the insertion of SnHF into H3Si-PH2 by ωB97M-V (PySCF) -> insertion barrier 99.99 kJ/mol
O adsorbed on monolayer Pt on Ru(0001) after exposure to 30 L of O2 at 200 K by the mean of r²SCAN and BEEF-vdW -> adsorption energy of the last O atoms -0.37 eV, mean O adsorption energy -0.31 eV
Ir/Ru/Os(0001) surface (one Ir layer) with adsorbed oxygen by r²SCAN (our DFT code, cutoff ev: 700) -> O adsorption energy from 1/2 to 1 ML -0.25 eV
Σ27(115) copper grain boundary with sulfur replacing the host atom at the spacious site in a cell enlarged by a factor of 2 by HSE06 (our DFT code, on a learned potential's structure, coarse mesh) -> segregation energy per defect -0.47 eV, boundary energy 0.48 J/m²
S in a void of the film (site 3, with 3 Ti, 1 Ge and 3 Si as neighbours) at a contact of amorphous Ti0.50(Si,Ge)0.50 on Si0.5Ge0.5, sample 10 by DFT-r2SCAN -> volume added by the dopant 6.19 Å³, energy left once the dopant is taken out -0.0020 eV, volume change left once the dopant is taken out, in size 0.32 Å³
P for Si in plane 1 (site 1, with 1 Ti, 1 Ge and 2 Si as neighbours) at a contact of amorphous Ti0.50(Si,Ge)0.50 on Si0.5Ge0.5, sample 3 by HSE06 (VASP, unrelaxed, k points: 2) -> segregation energy from the bulk -1.16 eV, shift of the electron barrier -0.215 eV
O adsorbed on monolayer Pt on Ir(111) after exposure to 30 L of O2 at 400 K by kinetic Monte Carlo on BEEF-vdW (VASP) -> oxygen coverage 0.00 ML
As substituting for Si on the film side of the interface between Si and amorphous Ti0.50Si0.50 (sample 1, site 8, coordinated by 7 Ti and 1 Si) by r²SCAN (VASP, relaxed, cells: 2) -> segregation energy from the bulk -1.17 eV, shift of the electron barrier 0.005 eV, volume added by the dopant 2.37 Å³
O/Os/Ru/Os(0001) by RPA (GPAW) -> O adsorption energy from 1/2 to 1 ML -1.63 eV
As-doped a-Ni0.50Si0.50/Si contact sample 3 (dopant on Si site 4, layer 1, coordination: 1 Ni + 4 Si) by DFT-r2SCAN -> volume added by the dopant 2.87 Å³, energy left once the dopant is taken out 0.00061 eV, volume change left once the dopant is taken out, in size 0.17 Å³
O/Ru(0001) at -1% strain by the mean of r²SCAN and BEEF-vdW -> O adsorption energy at 1/4 ML -2.80 eV, upright O vibration at 1/4 ML 494 cm⁻¹, energy of swapping the top two layers under oxygen 0.00 eV/atom
Σ5(310) boundary of copper with its most spacious atomic site left vacant in a cell enlarged by a factor of 2 by r²SCAN (CP2K, on a learned potential's structure, mesh ang: 28, transmission mesh ang: 130) -> specific resistance 0.252 fΩ m²
second variant of the Σ11(332) rhodium grain boundary with carbon in interstice 1, hydrogen in interstice 2, the host atom at the large-volume site replaced by sulfur and the one at the small-volume site by carbon by PET-MAD (a learned potential) -> segregation energy per defect -0.36 eV, boundary energy 0.63 J/m², excess volume 0.879 Å
sulfur impurity occupying silicon site 2 in plane 3, surrounded by 4 Si, at an amorphous Ti0.50Si0.50 contact on silicon (sample 21) by r²SCAN (VASP, relaxed) -> segregation energy from the bulk -1.33 eV, shift of the electron barrier -0.555 eV, volume added by the dopant -0.00499 Å³
Mo Σ13(320) GB with C substituted for Mo at the open site by DFT-r2SCAN -> excess volume 0.431 Å, specific resistance 0.867 fΩ m²
interstitial P in the amorphous film of an a-Ti0.50Si0.50/Si contact (site 2, 3 Ti and 5 Si neighbors, sample 23) by r²SCAN (VASP, unrelaxed, k points: 2) -> segregation energy from the bulk 2.50 eV, shift of the electron barrier 0.039 eV